Calculated properties

| compound | space group | system | theory | remark | result |
|---|---|---|---|---|---|
| EuRh2 | Fd-3m | under biaxial strain of -1.2% in the (001) plane | BEEF-vdW | - | density of states within about 0.2 eV of the Fermi level 2.635 states/eV per atom; spin polarisation near the Fermi level 75.10 %; largest spin moment on one atom 6.508 μB; energy relative to the unstrained cell 2.936 meV/atom; mean in-plane stress, positive in tension -1.983 GPa |
| Co2AlGa2 | P-3m1 | in the Co2AlSi2 lattice | MS0 | - | density of states within about 0.2 eV of the Fermi level 0.696 states/eV per atom |
| TiNb2Ru4Al | R-3m | under biaxial strain of -2% in the (0001) plane | DFT (r2SCAN) | - | density of states within about 0.2 eV of the Fermi level 0.309 states/eV per atom; energy relative to the unstrained cell 15.76 meV/atom; mean in-plane stress, positive in tension -8.838 GPa |
| gray arsenic | - | - | rVV10 | - | density of states within about 0.2 eV of the Fermi level 0.120 states/eV per atom |
| Ti4NiGaN2 | P-6m2 | -1% strain applied along the [1-100] axis | DFT-PBEsol | - | density of states within about 0.2 eV of the Fermi level 0.702 states/eV per atom; energy relative to the unstrained cell 1.037 meV/atom; uniaxial stress, positive in tension -2.552 GPa |
| LuPt2Al2 | P4/nmm | +2% strain applied along the [110] axis | LAK | - | density of states within about 0.2 eV of the Fermi level 0.442 states/eV per atom |
| MgLaNi2Al2 | P-3m1 | on the lattice of MgLaNi2Ga2 | hybrid DFT (HSE06) | - | density of states within about 0.2 eV of the Fermi level 0.440 states/eV per atom |
| Ta3Co5 | Cmmm | - | hybrid DFT (HSE06) | - | density of states within about 0.2 eV of the Fermi level 0.342 states/eV per atom |
| Pt2Ni3Al5 | C2/m | under biaxial strain of +1.5% in the (001) plane | r2SCAN+SOC | - | density of states within about 0.2 eV of the Fermi level 0.379 states/eV per atom |
| Mn2Pt3Al | P4mm | in the Mn2Au3Al lattice | DFT-PBEsol | - | density of states within about 0.2 eV of the Fermi level 0.616 states/eV per atom; spin polarisation near the Fermi level 27.52 %; largest spin moment on one atom 3.624 μB |
| Pt5InGe | P4/mmm | +1.5% biaxial strain in the (001) plane | hybrid DFT (HSE06) | - | density of states within about 0.2 eV of the Fermi level 0.373 states/eV per atom; energy relative to the unstrained cell 6.129 meV/atom; mean in-plane stress, positive in tension 3.945 GPa |
| NiSiP2 | P-4m2 | under biaxial strain of -1% in the (001) plane | DFT-PBEsol | - | density of states within about 0.2 eV of the Fermi level 0.361 states/eV per atom; mean Fermi velocity 5.277 10⁵ m/s; energy relative to the unstrained cell 1.145 meV/atom; mean in-plane stress, positive in tension -1.262 GPa |
| BaIrIn2 | Cmcm | under biaxial strain of -1% in the (001) plane | DFT-PBEsol | - | density of states within about 0.2 eV of the Fermi level 0.454 states/eV per atom; energy relative to the unstrained cell 0.973 meV/atom; mean in-plane stress, positive in tension -0.512 GPa |
| TiCo7 | P-6m2 | - | DFT-PBEsol | doubtful | density of states within about 0.2 eV of the Fermi level 1.095 states/eV per atom; spin polarisation near the Fermi level -53.59 %; shear modulus (Hill average) 95.70 GPa; Young's modulus (Hill average) 252.0 GPa; elastic constant C11 357.1 GPa; elastic constant C12 196.2 GPa |
| PtZrSe3Te | Pm | - | MS-B86bl | - | density of states within about 0.2 eV of the Fermi level 0.138 states/eV per atom |
| Hf5Te4 | I4/m | (001) biaxial strain, ε∥ = +1%, ε⊥ = 0 | MS0 | - | density of states within about 0.2 eV of the Fermi level 0.544 states/eV per atom |
| La2FeHgO6 | R-3 | - | MGGAC | - | density of states within about 0.2 eV of the Fermi level 0.144 states/eV per atom; spin polarisation near the Fermi level 100 %; largest spin moment on one atom 3.654 μB |
| Mo2B | I4/mcm | on the lattice of Mn2B | vdW-DF-cx | - | density of states within about 0.2 eV of the Fermi level 0.473 states/eV per atom |
| Au2Pb5 | R-3m | - | DFT (r2SCAN) | - | density of states within about 0.2 eV of the Fermi level 0.517 states/eV per atom |
| Rb2CuNiCl6 | P-3m1 | (0001) biaxial strain, ε∥ = +2%, ε⊥ = 0 | MGGAC | doubtful: the average over energy may be far from the value at the Fermi level itself, and can even change the other way | density of states within about 0.2 eV of the Fermi level 0.508 states/eV per atom |
| ordered Hf0.5Ti2.5C2 | P3m1 | pressure: 16 GPa | OFR2 | - | density of states within about 0.2 eV of the Fermi level 0.317 states/eV per atom |
| FeRhPd2 | P4/mmm | - | v2-sregTM | - | density of states within about 0.2 eV of the Fermi level 0.775 states/eV per atom; mean Fermi velocity 3.784 10⁵ m/s; spin polarisation near the Fermi level -7.84 %; largest spin moment on one atom 3.245 μB |
| HfZr4Zn | P4/mmm | - | DFT (LDA) | - | density of states within about 0.2 eV of the Fermi level 1.124 states/eV per atom |
| RuCo2Ni | Cm | (010) biaxial strain, ε∥ = +4.5%, ε⊥ = 0 | DFT-PBEsol | - | density of states within about 0.2 eV of the Fermi level 1.461 states/eV per atom; mean Fermi velocity 2.404 10⁵ m/s; spin polarisation near the Fermi level -26.02 %; largest spin moment on one atom 1.654 μB; mean in-plane stress, positive in tension 19.12 GPa |
| rocksalt scandium monoantimonide | Fm-3m | - | HISS | - | density of states within about 0.2 eV of the Fermi level 0.096 states/eV per atom; shear modulus (Hill average) 45.12 GPa; Young's modulus (Hill average) 112.3 GPa; elastic constant C11 163.9 GPa; elastic constant C12 28.00 GPa; elastic constant C44 34.11 GPa |
| Nd2MnO4 | I4/mmm | - | PBEsol+U | doubtful: the cells may be in different spin or electronic states, so their differences needn't come from the stated change | density of states within about 0.2 eV of the Fermi level 0.362 states/eV per atom; spin polarisation near the Fermi level -74.67 % |
| Hf2CrAg | P4/mmm | - | DFT (r2SCAN) | - | density of states within about 0.2 eV of the Fermi level 0.860 states/eV per atom; mean Fermi velocity 3.242 10⁵ m/s; shear modulus (Hill average) 39.62 GPa; Young's modulus (Hill average) 108.2 GPa; elastic constant C11 213.9 GPa; elastic constant C12 97.26 GPa |
| Al4TaC5 | I4/m | - | DFT (LDA) | - | density of states within about 0.2 eV of the Fermi level 0.486 states/eV per atom |
| GaMnIr2 | P4/mmm | - | PBEsol+SOC | - | density of states within about 0.2 eV of the Fermi level 0.447 states/eV per atom; largest spin moment on one atom 3.346 μB; largest orbital moment on one atom, in size 0.092 μB |
| RePtSe2Te2 | P-3m1 | - | DFT (LDA) | - | density of states within about 0.2 eV of the Fermi level 0.869 states/eV per atom; spin polarisation near the Fermi level 0.93 %; largest spin moment on one atom 0.227 μB |
| TaZr4W5 | P4/mmm | - | DFT (r2SCAN) | - | density of states within about 0.2 eV of the Fermi level 1.347 states/eV per atom; shear modulus (Hill average) 42.08 GPa; Young's modulus (Hill average) 117.1 GPa; elastic constant C11 232.0 GPa; elastic constant C12 169.0 GPa; elastic constant C13 147.1 GPa |
| VFe3 | Pm-3m | - | DFT (LDA) | - | density of states within about 0.2 eV of the Fermi level 1.080 states/eV per atom; mean Fermi velocity 3.499 10⁵ m/s; spin polarisation near the Fermi level -22.88 %; shear modulus (Hill average) 136.4 GPa; Young's modulus (Hill average) 355.7 GPa; elastic constant C11 404.1 GPa |